[DD-PBE0 on HSE06 geometries] monoclinic ZrO2 (P21/c), interstitial C, charge +1, spin 1/2, about C1 symmetry, nucleus: Zr with 7 O at 2.07 to 2.37 Å and 1 C at 2.34 Å, 2.34 Å from the atom with the most spin (remark: this charge is never the stable one; the isotropic part is numerically unsure by about 3 MHz; the isotropic part lacks core polarization): isotropic ⁹¹Zr hyperfine coupling a = 9.38 MHz
[HSE06] monoclinic HfZrO4 (Pc, No. 7), N at an interstitial site, polar orthorhombic phase, Hf and Zr in alternate (001) planes, charge 0, spin 1/2, about C1 symmetry, nucleus: Zr with 7 O at 2.02 to 2.25 Å and 1 N at 2.89 Å, 2.89 Å from the atom with the most spin (remark: the isotropic part is numerically unsure by about 3 MHz; the isotropic part lacks core polarization): isotropic ⁹¹Zr hyperfine coupling a = -6.28 MHz